First-principles data

Crystal & Case & Theory & Remark & Result \\
\hline
amorphous SiO2 with 4.1 OH/nm² & band of the Si-O stretch of OH bonded to Si (mixed with the motion of the slab's own bonds; the lower in wavenumber of 2 such; one mode per cell) at the reacting site before the step O-SiHCl2* + H2O → O-SiHCl(OH)* + HCl (earlier: SiHCl3 binds at O-H and loses Cl as HCl), supercell cross-section 1.5 nm² & rev-vdW-DF2 & such values missed their lab check in r2SCAN+rVV10; one small patch, and a learned potential made the glass & band position (harmonic approximation) 910 cm-1 \\
amorphous InGaZnO4 generated with a cooling rate of 3 K/ps & O atom (bonded to 2 Ga and 1 Zn; 3.12 Å from the defect) at an O vacancy (charge 0; the missing O was bonded to 3 In and 1 Zn; nearest metals Zn at 1.7 Å, In at 1.8 Å, In at 2.6 Å, In at 3.1 Å and In at 3.3 Å) & LAK on r2SCAN geometries & such values missed their lab check; a learned potential made the glass & ¹⁷O quadrupole coupling C_Q (eQV_zz/h) 2.71 MHz \\